Within optB88-vdW, a Hf_{Sc} center in scandium digermanide (ScGe2) (space group C2/c, No. 15) (1 in 10) (remark: doubtful: it includes the strain energy of another functional's geometry) is found to have an energy of substitution of 0.30 eV.
A freestanding sheet of TaMoS4 (space group Pmma, No. 51) (1 layer) was studied in rVV10, where its cleavage energy equals 0.47 J/m2.
SrMnP (space group P4/nmm, No. 129) was studied in r2SCAN, where its density of states N(E) averaged over approximately E_F ± 0.4 eV equals 0.524 states/eV per atom, its spin polarisation in the vicinity of the Fermi level equals -31.88 % and its largest local spin magnetic moment μ_spin equals 2.144 μ_B.
Within r2SCAN, a neutral V_{Se} center in ordered PbSe0.5Te0.5 (space group Pmm2, No. 25) (32-atom cell) is found to have a mean outward NN displacement Δr around the defect of -0.085 Å and a largest atomic shift in the host crystal of 0.535 Å.
Within PBEsol, the (110) surface of IrCo2Ga (space group F-43m, No. 216) (8.2 Å film) is found to have an E_vac − E_F of 4.96 eV.
Within PBEsol+D3(BJ), a neutral Sb vacancy (site 1 of 4) in Al6NAsSb4 (space group C2) (36-atom cell) is found to have a calculated gap between the highest occupied and lowest unoccupied levels of 0.000 eV.
Experimentally, FeTaO4 (P42/mnm) has an ordered moment of 2.96 μB (for Fe, 77 K). iron orthotantalate (FeTaO4) (space group C2/m, No. 12) was studied in HSE06, where its largest local spin magnetic moment μ_spin equals 4.246 μ_B and its median ħω of optical transitions equals 8.945 eV.
Within HSE06, a W_{Cr} center in ScCrO4 (space group I41/amd, No. 141) (1 in 6) (remark: doubtful: the cell isn't fully relaxed) is found to have a density of states N(E) averaged over approximately E_F ± 0.4 eV of 0.001 states/eV per atom, a total spin moment per cell of 6 μ_B and a largest local spin magnetic moment μ_spin of 1.602 μ_B.
The (110) surface of CrRu2Zn (space group P4/mmm) (8.1 Å film) was studied in r2SCAN, where its E_vac − E_F equals 4.85 eV.
Within SCAN+rVV10, a Pb_{Al} center in ordered CuAlS1.5Se0.5 (space group C2, No. 5) (1 in 8) (remark: doubtful: it includes the strain energy of another functional's geometry) is found to have an energy of substitution of 3.20 eV.
Within HSE06, ordered In0.2Ga0.8P0.8As0.2 (space group Cm, No. 8) is found to have a calculated E_g (direct) of 2.025 eV.
Within r²SCAN+D3(BJ), a Sc_{Mo} center (site 2 of 2) in WTiMo2S8 (space group Pmm2, No. 25) (1 in 4) is found to have a density of states N(E) averaged over approximately E_F ± 0.4 eV of 0.250 states/eV per atom.